First-principles data

When BiMnNiO6Tl (Pc, No. 7) (transition: Curie) is calculated with HSE06 fit to orders, the MFA Curie temperature from a fit to magnetic orderings calculated with HSE06 is 197 K, the Curie-Weiss temperature from HSE06 energy mapping is 183 K, the spin-wave bandwidth (HSE06, total-energy mapping) is 90 meV and the spin-wave stiffness constant from a fit to HSE06 energies of magnetic configurations is 93 meV Å².